Computed values

When MnSSe (P2/m) is calculated with LDA (VWN), the average DOS within approximately ±0.2 eV of the Fermi level is 0.605 states/eV per atom, the spin polarization around the Fermi energy is -25.22 % and the highest spin moment of any atom is 2.623 μ_B.

When Nb2RuFe (P4/mmm, tetragonal) is calculated with DFT-LDA, the magnetization M is 0.33 μB per atom.

We ran DFT (r2SCAN) on MgGeN2 (R3m, rhombohedral) (remark: doubtful) and found that its one-third of the trace of the high-frequency dielectric tensor is 5.407.

We ran RPBE on Ag3Cu3In2 (Pmm2, orthorhombic) (remark: doubtful: it includes the strain energy of another functional's geometry) and found that its E_f is 0.14 eV atom⁻¹.

We ran PBE+U on CoNbO2F2 (C2/c, monoclinic) and found that its volume per atom is 13.1 A^3/atom.

When beta-NaS (P63/mmc) (+3% biaxial strain in the (11-20) plane, other dimensions held) is calculated with SCAN, the calculated E_gap is 1.57 eV.

We ran DFT (r2SCAN) on Li4Cl3Br (C2/m, monoclinic) (+1.2% (010) biaxial strain) (remark: doubtful) and found that its hole effective mass (harmonic mean over directions) is 1.034 m_0.

We ran DFT (PBEsol) on TaW2N3 (P-3m1, trigonal) (at 9 GPa) and found that its volume per atom is 10.0 A^3/atom.

We ran DFT (r2SCAN) on CoPdTe4 (P2/m, monoclinic) (-0.8% (001) biaxial strain) and found that its average DOS within approximately ±0.2 eV of the Fermi level is 0.338 states/eV per atom.

When SnGeSTe (Cm, monoclinic) (uniaxially strained by -3% along [010]) is calculated with DFT (PBE), the largest S–ligand distance in the first coordination shell is 2.719 Å and the avg. transverse strain εT is 1.032 %.

When IrCuAl (Imma, orthorhombic) (at 12 GPa) is calculated with DFT (PBEsol), the average DOS within approximately ±0.2 eV of the Fermi level is 0.496 states/eV per atom.

We ran DFT (PBEsol) on Al8P7As (Pmm2, orthorhombic) and found that its hole effective mass (harmonic mean over directions) is 0.331 m_0.

We ran DFT (PBEsol) on Mg4Ta2S9 (P-3c1, trigonal) and found that its E_f is -1.15 eV atom⁻¹.

When TiMoCN (P3m1) is calculated with TPSS, the calculated E_gap is 0.00 eV.

We ran DFT (r2SCAN) on Ti4CN3 (C2/m, monoclinic) and found that its average DOS within approximately ±0.2 eV of the Fermi level is 0.356 states/eV per atom.

When antifluorite Na2O is calculated with DFT (PBE), the VRH shear modulus G is 29.70 GPa, the Young's modulus E in the Hill approximation is 72.91 GPa, the elastic constant C11 is 101.6 GPa, the elastic constant C12 is 16.06 GPa and the elastic constant C44 is 23.19 GPa.